[r2SCAN] oxygen vacancy with 2 adjacent Hf replaced by 2 La near the interface between amorphous HfO2 and amorphous SiO2, 5.5 Å from interface 1 on the amorphous HfO2 side (remark: one site in one model; the glass itself may hold the carrier; includes a wider rearrangement of the stack; the same calculation in HSE06 missed its lab check): (0/-1) charge transition level above the a-HfO2 VBM = 3.73 eV, (-1/-2) charge transition level above the a-HfO2 VBM = 3.94 eV
[r2SCAN] O interstitial near the amorphous HfO2/amorphous Al2O3 interface, 3.2 Å from interface 2 inside amorphous HfO2, coordinated by 1 Al + 1 Hf + 1 O in the +2 charge state and by 1 Al + 2 Hf in the -2 state (remark: one site in one model; the glass itself may hold the carrier; the same calculation in HSE06 missed its lab check): (+1/0) charge transition level above the a-HfO2 VBM = 0.50 eV